{"compound": "reaction RuCp2* → Ru(cyclo[CCHCHCHCH])(Cp)* + H* on Ru(0001) precovered with 7.5 NH per nm²", "system": "lateral cell area: 1.59 nm²", "method": "rev-vdW-DF2", "remark": "this method missed its lab check on clean surfaces' barriers; it binds differently on the clean surface", "ΔETS relative to the clean surface (gas-phase reference for both) [eV]": 0.61}
{"compound": "reaction Mo((CH3)3CN)2(N(CH3)2)2* + O* → Mo(CH3C(CH2)(CH3)N)((CH3)3CN)(N(CH3)2)2* + OH* on Mo(110) precovered with 9.1 O per nm²", "system": "lateral cell area: 1.75 nm²", "method": "rev-vdW-DF2", "remark": "this method missed its lab check on clean surfaces' barriers; the clean surface's cell may differ in width", "ΔETS relative to the clean surface (gas-phase reference for both) [eV]": 2.35}
{"compound": "formation of 2 CH* from C₂H₂* on Rh(111) at a precoverage of 3.0 CHC nm⁻²", "system": "lateral cell area: 1.01 nm²", "method": "RPBE//rev-vdW-DF2", "remark": "the clean surface's value is doubtful", "ΔETS relative to the clean surface (gas-phase reference for both) [eV]": 0.40}
{"compound": "elementary step IrF* → Ir* + F* on Ir(111) in the presence of 16.5 preadsorbed Si* per nm²", "system": "lateral cell area: 1.03 nm²", "method": "r²SCAN+rVV10//rev-vdW-DF2", "remark": "the same calculation in rev-vdW-DF2 missed its lab check on clean surfaces' barriers; the layer has a lower arrangement that the search missed; the barrier may be far too high, as the path may not begin at the reactant's lowest pose; the surface itself rearranges; counts from the reactant's rearranged layer; the top may be too high, as its layer is in a higher form than the reactant's; the layer is metastable", "ΔETS relative to the clean surface (gas-phase reference for both) [eV]": -2.65}